| Crystal | Case | Method | Remark | Thermochemical threshold energy at 0 K [eV] |
|---|---|---|---|---|
| gas-phase electron-impact dissociative ionization Ni(OAc) + e⁻ → OAc⁺ (rearranged) + Ni + 2e⁻ | - | CCSD(T)//ωB97X-D3(BJ) | not checked against measurements | 11.93 |
| gas-phase dissociative ionization e⁻ + Ir(MeCp)(CO) → Ir(MeCp)⁺ + CO + 2 e⁻ | - | r²SCAN-D4//ωB97X-D3(BJ) | not checked against measurements; a ground state's spin is unsure | 9.73 |
| process SiHFCl(g) + e⁻ → SiFCl(g) + H⁺(g) + 2e⁻ | - | r²SCAN-D4//ωB97X-D3(BJ) | not checked against measurements | 15.72 |
| reaction Ru(C$_{2}$H$_{4}$)(CO)$_{3}$(g) + e⁻ → Ru(CO)$_{3}$⁻(g) + C$_{2}$H$_{4}$⁺(g) + e⁻ | - | r²SCAN-D4//ωB97X-D3(BJ) | not checked against measurements | 9.77 |
| gas-phase EI fragmentation ScHCl$_{2}$ + e⁻ → [ScCl$_{2}$]⁺ + H + 2e⁻ | - | ωB97M-V//ωB97X-D3(BJ) | not checked against measurements | 10.14 |
| the gas-phase dissociative ionization e⁻ + GaMe(iBu) → GaMe⁺ + iBu + 2 e⁻ | - | CCSD(T)//ωB97X-D3(BJ) | not checked against measurements | 9.16 |
| gas-phase EI fragmentation TaOCl$_{3}$ + e⁻ → [TaOCl$_{2}$]⁺ + Cl + 2e⁻ | - | ωB97M-V//ωB97X-D3(BJ) | not checked against measurements | 13.56 |
| the gas-phase dissociative electron attachment e⁻ + GeH2(PH3) → GeH(PH3)⁻ + H | - | PBE0-D3(BJ)//ωB97X-D3(BJ) | not checked against measurements; a ground state's spin is unsure | 2.23 |
| gas-phase dissociative electron attachment e⁻ + GaMeBr2 → GaBr2⁻ + CH3 | - | ωB97M-V//ωB97X-D3(BJ) | not checked against measurements | -0.06 |
| gas-phase dissociative ionization e⁻ + IrCp2 → IrCp + Cp⁺ + 2 e⁻ | - | B2GP-PLYP-D3(BJ)//ωB97X-D3(BJ) | not checked against measurements | 13.07 |
| NCO⁻ formation from gaseous MgCl(NCO) by electron-induced ion-pair dissociation, leaving MgCl⁺ | - | PBE0-D3(BJ)//ωB97X-D3(BJ) | not checked against measurements | 8.98 |
| gas-phase dissociative electron attachment e⁻ + PCl2(NHMe) → PCl2⁻ + NHMe | - | PBE0-D3(BJ)//ωB97X-D3(BJ) | not checked against measurements | 1.70 |
| the gas-phase dissociative ionization e⁻ + GeMe(NMe2) → GeMe + NMe2⁺ + 2 e⁻ | - | PBE0-D3(BJ)//ωB97X-D3(BJ) | not checked against measurements; a ground state's spin is unsure; the ion is taken intact, though it has a lower isomer | 11.86 |
| I-loss channel forming BBrI⁻ in DEA to gaseous BBrI$_{2}$ | - | ωB97M-V//ωB97X-D3(BJ) | not checked against measurements | 1.52 |
| gas-phase dissociative electron attachment e⁻ + Se(SiMe3)F → Se(SiMe3) + F⁻ | - | PBE0-D3(BJ)//ωB97X-D3(BJ) | not checked against measurements | 0.02 |
| the gas-phase dissociative ionization e⁻ + BF2Br → BFBr + F⁺ + 2 e⁻ | - | B2GP-PLYP-D3(BJ)//ωB97X-D3(BJ) | not checked against measurements | 24.48 |
| the gas-phase dissociative electron attachment e⁻ + VO(NH2) → V(NH2)⁻ + O | - | CCSD(T)//ωB97X-D3(BJ) | not checked against measurements; some of this molecule's thresholds have a large triples correction | 5.80 |
| gas-phase dissociative electron attachment e⁻ + iPr-fmd → (CH3)2CHNCHNC(CH3)2⁻ + H | parent molecule: the neutral radical of the N,N'-diisopropylformamidinato ligand | B2GP-PLYP-D3(BJ)//ωB97X-D3(BJ) | not checked against measurements | 1.40 |
| the gas-phase dissociative electron attachment e⁻ + GeH2F2 → GeH2F + F⁻ | - | PBE0-D3(BJ)//ωB97X-D3(BJ) | not checked against measurements | 2.14 |
| the gas-phase dissociative ionization e⁻ + WI5 → WI4 + I⁺ + 2 e⁻ | - | r²SCAN-D4//ωB97X-D3(BJ) | not checked against measurements; includes a large, rough spin-orbit shift | 11.55 |
| dissociative attachment (e + Cu(OAc) → OAc⁻ + Cu, gas phase) | - | B2GP-PLYP-D3(BJ)//ωB97X-D3(BJ) | not checked against measurements | 0.25 |
| electron-impact fragmentation of AlF$_{2}$ gas into the cation AlF⁺ and the atomic anion F⁻ | - | ωB97M-V//ωB97X-D3(BJ) | not checked against measurements | 10.73 |
| process CCl$_{2}$BrI(g) + e⁻ → CCl$_{2}$I(g) + Br⁺(g) + 2e⁻ | - | ωB97M-V//ωB97X-D3(BJ) | - | 13.88 |
| gas-phase EI fragmentation OCH$_{3}$ + e⁻ → [HCHO]⁺ + H + 2e⁻ | parent molecule: methoxy radical | PBE0-D3(BJ)//ωB97X-D3(BJ) | not checked against measurements | 11.74 |